Computed values

| Crystal | Space group | System | Theory | Remark | Average electron effective mass [m0] |
|---|---|---|---|---|---|
| trigonal PbHf2SiO8 | #156 | - | GGA-PBEsol | - | 0.55 |
| orthorhombic InGaAlN3 | #44 | (001)-plane biaxial strain: +3.6% | GGA-PBE | - | 0.12 |
| monoclinic GeSi5N8 | #6 | under uniaxial strain of +2% in the [010] direction | GGA-PBEsol | - | 0.49 |
| tetragonal CaSrTi2O6 | #99 | - | GGA-PBEsol | doubtful | 0.64 |
| AlPb2VO6 | Amm2 | - | DFT-LDA | doubtful | 0.96 |
| orthorhombic Ga2AlAs3 | #44 | - | LDA (VWN) | - | 0.03 |
| Cs4H4Se3SO16 | P1 | - | GGA-PBEsol | - | 0.75 |
| trigonal Ce2SnO6 | #164 | - | GGA-PBE | - | 2.34 |
| rhombohedral Sc2In2GaN5 | #160 | (0001)-plane biaxial strain: +1.5% | BLYP | - | 0.15 |
| rhombohedral MnZrO3 | #161 | - | GGA-PBE | doubtful | 2.03 |
| trigonal GaYN2 | #156 | - | GGA-PBE | - | 0.13 |
| orthorhombic Ba3HfTi2O9 | #25 | under uniaxial strain of +1.6% in the [010] direction | GGA-PBEsol | - | 0.72 |
| rhombohedral LaLuScAlO6 | #146 | - | r²SCAN | - | 0.77 |
| hexagonal MoSSe | #186 | +1.6% strain along [1-100], no Poisson relaxation | DFT-LDA | doubtful | 0.55 |
| tetragonal MgAg2SiSe4 | #82 | - | MS2 | - | 0.16 |
| monoclinic ZrSiO4 | #14 | - | r²SCAN | - | 1.03 |